Computed values

Q: What does DFT-LDA give for a 2D sheet of SnSb2Te4 (both in-plane lattice constants changed by +0.75%)?
A: The EA is 4.55 eV.

Task: estimate the AM05 result for SnBr2 [P42/mnm].
Answer: cell volume per atom 36.7 Å³ per atom